Simulation summary

(1 0 0) lanthanum tantalate surface [I-4m2, tetragonal], slab thickness = 6.0 Å by PBE -> surface formation energy 0.62 J m⁻²
(0001) PbTi3 surface [P6_3/mmc, hexagonal], slab thickness = 4.7 Å by EAM (force field) -> surface formation energy 0.79 J m⁻²
(11-20) AlGaO3 surface [R3c, rhombohedral], slab thickness = 9.8 Å by WC (remark: doubtful: it includes the strain energy of another functional's geometry) -> surface formation energy 1.90 J m⁻²
(0 1 0) ordered Hf0.8Zr0.2N surface [Immm, orthorhombic], slab thickness = 9.0 Å by r2SCAN -> surface formation energy 1.72 J m⁻²